Calculated properties

With r2SCAN, we obtain for Ba₃BiSb₂O₉ [No. 164] a 5d-projected local density of states at the Fermi level per eV per barium atom of 0.009, a 6s-projected local density of states at the Fermi level per eV per bismuth atom of 0.073, a 6p-projected local density of states at the Fermi level per eV per bismuth atom of 0.26, a 5s-projected local density of states at the Fermi level per eV per antimony atom of 0.43, a 5p-projected local density of states at the Fermi level per eV per antimony atom of 0.12 and a 2p-projected local density of states at the Fermi level per eV per oxygen atom of 0.12. With r2SCAN, we obtain for the Mg-In-Bi compound Mg₆In₅Bi [No. 65] a 5s-projected local density of states at the Fermi level per eV per indium atom of 0.10, a 5p-projected local density of states at the Fermi level per eV per indium atom of 0.47, a 6s-projected local density of states at the Fermi level per eV per bismuth atom of 0.045 and a 6p-projected local density of states at the Fermi level per eV per bismuth atom of 0.38. With r2SCAN, we obtain for the Cr-Fe-Rh compound CrFeRh₂ [No. 119] a 3d-projected local density of states at the Fermi level per eV per chromium atom of 0.79, a 3d-projected local density of states at the Fermi level per eV per iron atom of 0.48 and a 4d-projected local density of states at the Fermi level per eV per rhodium atom of 0.76. Calculations on PrRuGe (praseodymium ruthenium germanide) [No. 129] with r2SCAN yield a 5d-projected local density of states at the Fermi level per eV per praseodymium atom of 1.02, a 4d-projected local density of states at the Fermi level per eV per ruthenium atom of 0.67, a 4s-projected local density of states at the Fermi level per eV per germanium atom of 0.010 and a 4p-projected local density of states at the Fermi level per eV per germanium atom of 0.34.